[DFT-PBEsol] CaMgO6Sn2 (Imm2, no. 44): G_Hill = 70.28 GPa, Young's modulus (Voigt–Reuss–Hill average) = 184.5 GPa, maximum phonon frequency at Γ (simulation cell) = 717.0 cm^-1, isotropic Poisson ratio (VRH) = 0.313, speed of sound (longitudinal, polycrystalline) = 6.835 km/s, transverse elastic wave velocity in the polycrystal = 3.568 km/s
[PET-OMat-S (machine-learned potential)] Ga2LaMn2 (I4/mmm, no. 139) (remark: not the ground state): G_Hill = 27.60 GPa, Young's modulus (Voigt–Reuss–Hill average) = 69.03 GPa, elastic constant C11 = 61.89 GPa, elastic constant C12 = 24.57 GPa, elastic constant C13 = 46.85 GPa, elastic constant C33 = 84.16 GPa
[PET-OMAD-S (machine-learned potential)] CdS3SeZn3 (P3m1, no. 156): G_Hill = 26.59 GPa, Young's modulus (Voigt–Reuss–Hill average) = 70.51 GPa, elastic constant C11 = 103.1 GPa, elastic constant C12 = 51.33 GPa, elastic constant C13 = 43.35 GPa, elastic constant C33 = 125.2 GPa
[PET-OMat-S (machine-learned potential)] TaNbPt2Au8 (C2/m): G_Hill = 25.19 GPa, Young's modulus (Voigt–Reuss–Hill average) = 71.86 GPa, isotropic Poisson ratio (VRH) = 0.426, speed of sound (longitudinal, polycrystalline) = 3.327 km/s, transverse elastic wave velocity in the polycrystal = 1.191 km/s, Debye temperature (elastic) = 155.3 K
[DFT-PBEsol] BiCa2O6Sb (R-3, no. 148): G_Hill = 59.92 GPa, Young's modulus (Voigt–Reuss–Hill average) = 155.1 GPa, elastic constant C11 = 235.7 GPa, elastic constant C12 = 108.1 GPa, elastic constant C13 = 74.60 GPa
[hybrid DFT (HSE06)] Mo4NbW (P-3m1, no. 164): G_Hill = 129.6 GPa, Young's modulus (Voigt–Reuss–Hill average) = 336.1 GPa, elastic constant C11 = 439.2 GPa, elastic constant C12 = 190.8 GPa, elastic constant C13 = 205.2 GPa, elastic constant C33 = 400.6 GPa
[MACE-MPA-0 (machine-learned potential)] BaPdAgCd (R3m): G_Hill = 16.50 GPa, Young's modulus (Voigt–Reuss–Hill average) = 42.92 GPa, elastic constant C11 = 76.08 GPa, elastic constant C12 = 37.16 GPa, elastic constant C13 = 16.97 GPa, elastic constant C33 = 46.37 GPa
[SevenNet-0+D3(BJ) (machine-learned potential)] RbNaCdS2 (I-4m2): G_Hill = 9.26 GPa, Young's modulus (Voigt–Reuss–Hill average) = 24.73 GPa, elastic constant C11 = 50.98 GPa, elastic constant C12 = 17.70 GPa, elastic constant C13 = 15.20 GPa, elastic constant C33 = 32.36 GPa